Simulation summary

tetragonal KIn2Ga2 (I4/mmm, tetragonal), (100) surface, 11.5 Å film by DFT-LDA (remark: doubtful: it includes the strain energy of another functional's geometry) → surface energy 0.64 J/m2
As2Sb2S3Te3 (C2/m), (010) surface, 8.0 Å film by MACE-MPA-0 (machine-learned potential) → surface energy 0.10 J/m2
AuCuSnBi (P3m1), (11-20) surface, 4.4 Å film by GGA-PBE → surface energy 0.45 J/m2
CrSi2 (I4/mmm), (110) surface, 10.9 Å film by r2SCAN meta-GGA (remark: doubtful: it includes the strain energy of another functional's geometry) → surface energy 2.17 J/m2
tetragonal Li2PdH4 (I4/mmm, tetragonal), (101) surface, 14.7 Å film by SCAN (remark: doubtful: it includes the strain energy of another functional's geometry) → surface energy 0.26 J/m2
monoclinic ordered W0.4Mo0.6 (C2/m, monoclinic), (100) surface, 10.5 Å film by EAM (force field) → surface energy 2.59 J/m2
zinc-blende ZnS (F-43m, cubic), (110) surface, 3.9 Å film by GGA-PBE → surface energy 0.31 J/m2
hexagonal HfNbN2 (P-6m2, hexagonal), (11-20) surface, 9.1 Å film by GGA-PBE → surface energy 2.30 J/m2
Ta3Mo3N4 (P4mm), (110) surface, 4.3 Å film by r2SCAN+rVV10 (remark: doubtful: it includes the strain energy of another functional's geometry) → surface energy 2.52 J/m2
half-Heusler YAuPb, (110) surface, 9.5 Å film by revPBE (remark: doubtful: it includes the strain energy of another functional's geometry) → surface energy 0.85 J/m2
zinc-blende GaN (F-43m), (110) surface, 6.4 Å film by PET-OMAD-S+D3(BJ) (machine-learned potential) → surface energy 2.28 J/m2
AlN (F-43m), (110) surface, 9.3 Å film by PET-OMat-S (machine-learned potential) → surface energy 2.28 J/m2
rhombohedral NaCrSe2 (R-3m, rhombohedral), (11-20) surface, 7.4 Å film by GGA-PBEsol → surface energy 0.74 J/m2
SiC (P63/mmc), (10-10) surface, 4.9 Å film by PET-OMat-S (machine-learned potential) → surface energy 2.37 J/m2 [experimental value: SiC (hexagonal, P63mc): mean surface energy = 3 J/m²]
B2 RuTi, (110) surface, 8.7 Å film by GGA-PBEsol (remark: doubtful: it includes the strain energy of another functional's geometry) → surface energy 2.82 J/m2
SrCaTi2O6 (I-42m), (100) surface, 10.9 Å film by r2SCAN meta-GGA → surface energy 1.10 J/m2
B20 NiSi (P213), (001) surface, 6.8 Å film by PET-OMAD-S (machine-learned potential) → surface energy 1.02 J/m2
monoclinic YNbO4 (P21, monoclinic), (100) surface, 5.1 Å film by MACE-MPA-0 (machine-learned potential) (remark: doubtful) → surface energy 0.81 J/m2
alpha-Ga2O3, (0001) surface, 11.2 Å film by PBE+D4 (remark: doubtful: it includes the strain energy of another functional's geometry) → surface energy 1.44 J/m2
InGa2Al2As5 (Imm2), (010) surface, 8.1 Å film by TPSS (remark: doubtful: it includes the strain energy of another functional's geometry) → surface energy 0.58 J/m2
orthorhombic In2BAs3 (Imm2, orthorhombic), (100) surface, 9.8 Å film by PW91 → surface energy 0.34 J/m2
zinc-blende MgTe, (110) surface, 11.5 Å film by rSCAN (remark: doubtful: it includes the strain energy of another functional's geometry) → surface energy 0.37 J/m2
tetragonal VF2 (P42/mnm, tetragonal), (001) surface, 4.9 Å film by PW91 (remark: doubtful: it includes the strain energy of another functional's geometry) → surface energy 1.03 J/m2
PdF4 (I41md), (110) surface, 9.3 Å film by GGA-PBEsol → surface energy 0.90 J/m2